First-principles data

[hybrid DFT (HSE06)] TiCu3In4 (P4/mmm) (remark: without LO-TO splitting): highest-frequency Γ mode without LO–TO splitting = 234 cm^-1
[PBEsol+DMFT] BaMn2Sb2 (I4/mmm, tetragonal), uniaxial strain ε = +3% along [100] (remark: not the ground state): largest paramagnetic-state d-shell local moment at long times = 3.554 μB, max. instantaneous d moment = 3.682 μB
[DFT-PBEsol] Zr2MoAu (Fm-3m, cubic), using the Ti2MoAu cell parameters: density of states N(E) averaged over approximately E_F ± 0.2 eV = 0.662 states/eV per atom, mean Fermi speed = 4.692 10⁵ m/s, Drude plasma energy ħω_p averaged over directions = 5.788 eV, orientation-averaged ρλ product = 8.188 10⁻¹⁶ Ω m²
[PET-OMAD-S (machine-learned potential)] CuInGa4S8 (P-42m): volume per atom = 20.8 Å3/atom